Calculated properties

- baddeleyite-type hafnia, complex formed by a Sc atom occupying a Hf lattice site and an interstitial Cu atom, charge +1, spin 1/2, about C1 symmetry, nucleus: O with 1 Cu at 1.93 Å and 3 Hf at 2.15 to 2.21 Å, 1.93 Å from the atom with the most spin: hybrid DFT (HSE06) p contribution to the site's PAW-sphere spin magnetisation 0.073 electrons
- wurtzite aluminum nitride, complex formed by a Ca atom occupying an Al lattice site and a Sc atom occupying an Al lattice site, charge +1, spin 1, about Cs symmetry, nucleus: N with 3 Al at 1.90 to 1.94 Å and 1 Ca at 2.22 Å, with the most spin, mean of 2 alike: hybrid DFT (HSE06) p contribution to the site's PAW-sphere spin magnetisation 0.494 electrons
- monoclinic ZrO2 (P21/c), Si on Zr's site next to Si on Zr's site, charge +1, spin 1/2, about C1 symmetry, nucleus: O with 4 Zr at 2.15 to 2.37 Å, 2.5 Å from the atom with the most spin: hybrid DFT (HSE06) p contribution to the site's PAW-sphere spin magnetisation 0.035 electrons
- h-BN (P63/mmc), Be on B's site, at the measured lattice, charge 0, spin 1/2, about C2v symmetry, nucleus: N with 3 B at 1.44 to 1.45 Å, 4.24 Å from the atom with the most spin: hybrid DFT (HSE06) p contribution to the site's PAW-sphere spin magnetisation 0.031 electrons
- α-aluminum oxide (R-3c), complex formed by a C atom occupying an Al lattice site and a La atom occupying an Al lattice site, charge -2, spin 1/2, about C1 symmetry, nucleus: O with 1 C at 1.41 Å, 2 Al at 1.87 to 1.91 Å and 1 La at 2.19 Å, 1.41 Å from the atom with the most spin: hybrid DFT (HSE06) p contribution to the site's PAW-sphere spin magnetisation 0.028 electrons
- β-Ga2O3 (C2/m), N on O's site next to Zn on Ga's site, charge +2, spin 1, on the Ga site with 4 O at a mean 1.84 Å and the O site with 3 Ga at a mean 1.91 Å, about C1 symmetry, nucleus: O with 1 N at 1.27 Å and 1 Ga at 2.05 Å, 1.27 Å from the atom with the most spin: hybrid DFT (HSE06) (remark: the ground state is unsure) p contribution to the site's PAW-sphere spin magnetisation 0.328 electrons
- sinoite (disilicon dinitride oxide), Co atom occupying a Si lattice site, charge +1, spin 3, about C1 symmetry, nucleus: N with 2 Si at 1.75 to 1.76 Å and 1 Co at 1.90 Å, 1.9 Å from the atom with the most spin: hybrid DFT (HSE06) p contribution to the site's PAW-sphere spin magnetisation 0.523 electrons
- ordered Hf$_{0.5}$Zr$_{0.5}$O$_2$ (Pc), complex formed by a Sc atom occupying a Hf lattice site and a Sc atom occupying a Hf lattice site, polar orthorhombic phase, Hf and Zr in alternate (001) planes, charge -1, spin 1/2, about C1 symmetry, nucleus: O with 2 Sc at 2.15 to 2.25 Å and 1 Zr at 2.25 Å, with the most spin: hybrid DFT (HSE06) (remark: this charge is never the stable one) p contribution to the site's PAW-sphere spin magnetisation 0.673 electrons